Calculated properties

When the reaction RuCl₂(CO)₄(g) + e⁻ → RuCl(CO)₄(g) + Cl⁻(g) is calculated with r2SCAN-D4//ωB97X-D3(BJ) (remark: not checked against measurements), the reaction threshold energy from thermochemistry at 0 K is -0.51 eV. When ion-pair production in the gas phase (e + VH$_{2}$ → VH⁺ + H⁻ + e) is calculated with B2GP-PLYP-D3(BJ)//ωB97X-D3(BJ) (remark: not checked against measurements), the reaction threshold energy from thermochemistry at 0 K is 8.82 eV. We ran r2SCAN-D4//ωB97X-D3(BJ) on electron ionization of gaseous Mg(SiH$_{3}$)Cl with neutral loss of MgCl to leave SiH$_{3}$⁺ and 2 free electrons (remark: not checked against measurements) and found that its reaction threshold energy from thermochemistry at 0 K is 10.66 eV. When the gas-phase dissociative ionization e⁻ + Zr(MeCp) → Zr⁺ + MeCp + 2 e⁻ is calculated with PBE0-D3(BJ)//ωB97X-D3(BJ) (remark: not checked against measurements; a ground state's spin is unsure; an atom's spin-orbit lowering may be too small), the reaction threshold energy from thermochemistry at 0 K is 10.67 eV. We ran r2SCAN-D4//ωB97X-D3(BJ) on the gas-phase dissociative ionization e⁻ + InMe2(SiCl3) → InMe2⁺ + SiCl3 + 2 e⁻ (remark: not checked against measurements) and found that its reaction threshold energy from thermochemistry at 0 K is 8.46 eV. We ran PBE0-D3(BJ)//ωB97X-D3(BJ) on the gas-phase dissociative electron attachment e⁻ + GeHMe → GeH + CH3⁻ (remark: not checked against measurements) and found that its reaction threshold energy from thermochemistry at 0 K is 2.72 eV. When the gas-phase dissociative electron attachment e⁻ + Mo(MeCp)(CO)2(NO) → Mo(MeCp)(CO)2 + NO⁻ is calculated with B2GP-PLYP-D3(BJ)//ωB97X-D3(BJ) (remark: not checked against measurements), the reaction threshold energy from thermochemistry at 0 K is 3.95 eV. When dissociative electron ionisation of an isolated ZnHI molecule giving neutral ZnH, I⁺ and 2 outgoing electrons is calculated with ωB97M-V//ωB97X-D3(BJ) (remark: not checked against measurements), the reaction threshold energy from thermochemistry at 0 K is 13.68 eV. When the gas-phase dissociative ionization e⁻ + TiClBr → TiBr + Cl⁺ + 2 e⁻ is calculated with r2SCAN-D4//ωB97X-D3(BJ) (remark: not checked against measurements), the reaction threshold energy from thermochemistry at 0 K is 18.01 eV. We ran r2SCAN-D4//ωB97X-D3(BJ) on the gas-phase dissociative ionization e⁻ + Hdmap → dmap + H⁺ + 2 e⁻ (parent molecule: 1-dimethylamino-2-propanol, dmap: 1-dimethylamino-2-propoxyl radical) and found that its reaction threshold energy from thermochemistry at 0 K is 17.64 eV. When the gas-phase dissociative electron attachment e⁻ + In(OEt) → In + OEt⁻ is calculated with PBE0-D3(BJ)//ωB97X-D3(BJ) (remark: not checked against measurements), the reaction threshold energy from thermochemistry at 0 K is 1.75 eV. We ran CCSD(T)//ωB97X-D3(BJ) on the ionizing electron collision that splits a free OH molecule to give H + O⁺ + 2e (remark: not checked against measurements) and found that its reaction threshold energy from thermochemistry at 0 K is 17.85 eV. We ran CCSD(T)//ωB97X-D3(BJ) on the gas-phase dissociative ionization e⁻ + YCl2(OMe) → YCl(OMe) + Cl⁺ + 2 e⁻ (remark: not checked against measurements) and found that its reaction threshold energy from thermochemistry at 0 K is 18.20 eV. When the RuF₂Cl⁺ + F + 2e⁻ channel in electron ionization of gaseous RuF₃Cl is calculated with PBE0-D3(BJ)//ωB97X-D3(BJ) (remark: not checked against measurements; a ground state's spin is unsure), the reaction threshold energy from thermochemistry at 0 K is 13.33 eV. We ran B2GP-PLYP-D3(BJ)//ωB97X-D3(BJ) on the gas-phase dissociative electron attachment e⁻ + MoO(Me-amd) → Mo(Me-amd)⁻ + O (Me-amd: N,N'-dimethylacetamidinato) (remark: not checked against measurements; a ground state's spin is unsure) and found that its reaction threshold energy from thermochemistry at 0 K is 7.00 eV. When the gas-phase dissociative electron attachment e⁻ + InMe2(NH3) → InMe2⁻ + NH3 is calculated with PBE0-D3(BJ)//ωB97X-D3(BJ) (remark: not checked against measurements), the reaction threshold energy from thermochemistry at 0 K is -0.66 eV. We ran PBE0-D3(BJ)//ωB97X-D3(BJ) on the gas-phase ion-pair formation e⁻ + AlMe(OEt) → Al(OEt)⁺ + CH3⁻ + e⁻ (remark: not checked against measurements) and found that its reaction threshold energy from thermochemistry at 0 K is 10.10 eV. When the gas-phase dissociative electron attachment e⁻ + GeH2Me2 → GeH2Me + CH3⁻ is calculated with ωB97M-V//ωB97X-D3(BJ) (remark: not checked against measurements), the reaction threshold energy from thermochemistry at 0 K is 3.30 eV. When the gas-phase dissociative ionization e⁻ + Ru(dmae)2 → Ru(dmae)⁺ + dmae + 2 e⁻ (dmae: 2-dimethylaminoethoxo) is calculated with ωB97M-V//ωB97X-D3(BJ) (remark: not checked against measurements; a ground state's spin is unsure), the reaction threshold energy from thermochemistry at 0 K is 10.84 eV. We ran ωB97M-V//ωB97X-D3(BJ) on the gas-phase DEA channel Pd(O$_{2}$CH) + e⁻ → Pd⁻ + O$_{2}$CH (remark: not checked against measurements) and found that its reaction threshold energy from thermochemistry at 0 K is 2.69 eV. We ran B2GP-PLYP-D3(BJ)//ωB97X-D3(BJ) on the gas-phase dissociative ionization e⁻ + SnH3(NHtBu) → SnH2(NHtBu) + H⁺ + 2 e⁻ (remark: not checked against measurements) and found that its reaction threshold energy from thermochemistry at 0 K is 16.53 eV. When electron ionization of gaseous MnI(CO)$_{3}$ with neutral loss of MnI(CO)$_{2}$ to leave CO⁺ and 2 free electrons is calculated with B2GP-PLYP-D3(BJ)//ωB97X-D3(BJ) (remark: not checked against measurements; a ground state's spin is unsure; spin-contaminated), the reaction threshold energy from thermochemistry at 0 K is 15.75 eV. When the gas-phase DEA reaction e⁻ + SeS → Se⁻ + S is calculated with CCSD(T)//ωB97X-D3(BJ) (remark: not checked against measurements), the reaction threshold energy from thermochemistry at 0 K is 1.72 eV. We ran B2GP-PLYP-D3(BJ)//ωB97X-D3(BJ) on the gas-phase dissociative ionization e⁻ + RuH(PF3)4 → RuH(PF3)3⁺ + PF3 + 2 e⁻ (remark: not checked against measurements) and found that its reaction threshold energy from thermochemistry at 0 K is 9.29 eV.